DFT results

PET-OMat-S (machine-learned potential) predicts that PdCoO2 delafossite (biaxially strained by -0.8% in the (10-10) plane) has a strain energy of 1.929 meV/atom and a mean biaxial stress (tension positive) of -3.625 GPa.

PET-OMAD-S (machine-learned potential) predicts that rhombohedral LiSnAs in R-3m, rhombohedral (biaxially strained by -2% in the (10-10) plane) has a strain energy of 3.822 meV/atom and a mean biaxial stress (tension positive) of -1.418 GPa.

HISS predicts that monoclinic PbCdSn2Se4 in P2/m, monoclinic (uniaxial strain ε = -1.5% along [100]) has a strain energy of 1.095 meV/atom and a uniaxial stress σ (positive in tension) of -0.871 GPa.

DFT (r2SCAN) gives rhombohedral Re4S4Te3Se in R3m, rhombohedral (biaxially strained by +1% in the (0001) plane) a strain energy of 2.308 meV/atom and a mean biaxial stress (tension positive) of 1.723 GPa.

DFT (r2SCAN) gives rhombohedral In7P6Sb in R3m, rhombohedral (shear strain of +4.5% between the [1-100] and [11-20] directions) a strain energy of 5.575 meV/atom and a shear stress σs of 1.512 GPa.

BEEF-vdW predicts that monoclinic Ag2HgSnS3Se in Cm, monoclinic (uniaxial strain ε = +1% along [010]) has a strain energy of 0.285 meV/atom and a uniaxial stress σ (positive in tension) of 0.350 GPa.

DFT (PBEsol) predicts that orthorhombic HgF2 in Pnma, orthorhombic (uniaxial strain ε = +3% along [100]) has a strain energy of 1.888 meV/atom and a uniaxial stress σ (positive in tension) of 1.506 GPa.

hybrid DFT (HSE06) predicts that SnGeSi4 in P3m1 (-1.6% uniaxial strain along [0001]) has a strain energy of 2.998 meV/atom and a uniaxial stress σ (positive in tension) of -2.648 GPa.

PBEsol+D3(BJ) gives trigonal BeS in P-3m1, trigonal (biaxially strained by -3% in the (0001) plane) a strain energy of 19.91 meV/atom and a mean biaxial stress (tension positive) of -7.623 GPa.

PET-MAD-S 1.6+D3(BJ) (machine-learned potential) predicts that cubic NaRa2O6Br in Fm-3m, cubic (biaxially strained by -0.5% in the (001) plane) has a strain energy of 0.375 meV/atom and a mean biaxial stress (tension positive) of -0.845 GPa.

hybrid DFT (HSE06) predicts that cubic Zn4OTe3 in P-43m, cubic (biaxially strained by +1.5% in the (001) plane) has a strain energy of 2.536 meV/atom and a mean biaxial stress (tension positive) of 1.123 GPa.

OFR2 predicts that trigonal In2PAs in P3m1, trigonal (biaxially strained by +1.2% in the (0001) plane) has a strain energy of 2.386 meV/atom and a mean biaxial stress (tension positive) of 1.541 GPa.

PET-OMat-S (machine-learned potential) predicts that corundum V2O3 in R-3c (+2% biaxial strain in the (11-20) plane) (remark: doubtful: it relaxed to a cell whose proportions differ from the given one's by over 8%) has a strain energy of 6.723 meV/atom and a mean biaxial stress (tension positive) of 5.001 GPa.

DFT (LDA) predicts that rhombohedral ScAgSe2 in R3m, rhombohedral (+3% [0001] uniaxial strain, lateral dimensions fixed) has a strain energy of 9.109 meV/atom and a uniaxial stress σ (positive in tension) of 4.343 GPa.

DFT (r2SCAN) gives trigonal Ba3SrTa2O9 in P-3m1, trigonal (biaxially strained by +2% in the (0001) plane) a strain energy of 7.482 meV/atom and a mean biaxial stress (tension positive) of 3.852 GPa.

optPBE-vdW gives CuCNS in P63mc (-0.5% biaxial strain in the (10-10) plane) a strain energy of 0.378 meV/atom and a mean biaxial stress (tension positive) of -0.581 GPa.

PET-OMAD-S+D3(BJ) (machine-learned potential) predicts that monoclinic CuAlSTe in Cc, monoclinic (biaxially strained by +1% in the (001) plane) has a strain energy of 0.825 meV/atom and a mean biaxial stress (tension positive) of 0.630 GPa.

rVV10 predicts that trigonal GeSb4Se7 in P-3m1, trigonal (shear strain of +3% between the [1-100] and [0001] directions) has a strain energy of 2.266 meV/atom and a shear stress σs of 0.897 GPa.

PET-OMAD-S (machine-learned potential) predicts that tetragonal LuMo5 in P4/mmm, tetragonal (uniaxial strain ε = +1% along [100]) has a strain energy of 1.277 meV/atom and a uniaxial stress σ (positive in tension) of 2.435 GPa.

vdW-DF-cx gives rhombohedral Pb4SnS4Se in R-3m, rhombohedral (biaxially strained by -2% in the (0001) plane) a strain energy of 5.304 meV/atom and a mean biaxial stress (tension positive) of -1.627 GPa.

PET-MAD-S 1.6 (machine-learned potential) gives tetragonal AgBiF4 in I41/amd, tetragonal (biaxially strained by +2.4% in the (001) plane) a strain energy of 6.680 meV/atom and a mean biaxial stress (tension positive) of 2.886 GPa.

optB88-vdW predicts that cubic Ba2ZrTiO6 in Fm-3m, cubic (uniaxial strain ε = -0.75% along [111]) has a strain energy of 0.657 meV/atom and a uniaxial stress σ (positive in tension) of -1.990 GPa.

hybrid DFT (HSE06) gives In4NPAs2 in P3m1 (+1.5% biaxial strain in the (10-10) plane) a strain energy of 4.041 meV/atom and a mean biaxial stress (tension positive) of 1.764 GPa.

hybrid DFT (HSE06) gives PbSiGe2 in C2/m (+2% uniaxial strain along [010]) a strain energy of 3.196 meV/atom and a uniaxial stress σ (positive in tension) of 1.982 GPa.

DFT (PBEsol) gives Ag3PS4 in Pmn21 (+1% biaxial strain in the (001) plane) a strain energy of 1.047 meV/atom and a mean biaxial stress (tension positive) of 0.824 GPa.

DFT (r2SCAN) gives tetragonal CaMgS2 in P4/mmm, tetragonal ((001) plane strained biaxially by +3.6%, remaining dimensions unchanged) a strain energy of 25.07 meV/atom and a mean biaxial stress (tension positive) of 4.991 GPa.

DFT (r2SCAN) predicts that monoclinic Ba2AgAuO4 in C2/m, monoclinic (shear strain of +1.12% between the [100] and [001] directions) has a strain energy of 0.242 meV/atom and a shear stress σs of 0.387 GPa.

WC predicts that trigonal GeSi2 in P-3m1, trigonal (biaxially strained by -3% in the (0001) plane) has a strain energy of 25.56 meV/atom and a mean biaxial stress (tension positive) of -6.774 GPa.

DFT (r2SCAN) predicts that Pb2Cd2S3Te in Pm (+1.5% uniaxial strain along [010]) has a strain energy of 0.736 meV/atom and a uniaxial stress σ (positive in tension) of 0.517 GPa.

SevenNet-0 (machine-learned potential) gives RbBrF2 in P63/mmc (+1% biaxial strain in the (0001) plane) a strain energy of 0.319 meV/atom and a mean biaxial stress (tension positive) of 0.181 GPa.

SevenNet-0 (machine-learned potential) predicts that orthorhombic YSc2InN4 in Pmm2, orthorhombic (biaxially strained by -2% in the (010) plane) has a strain energy of 10.67 meV/atom and a mean biaxial stress (tension positive) of -7.034 GPa.

AM05 predicts that triclinic Ag2HgBr2I2 in P1, triclinic (biaxially strained by +1.5% in the (010) plane) has a strain energy of 0.690 meV/atom and a mean biaxial stress (tension positive) of 0.212 GPa.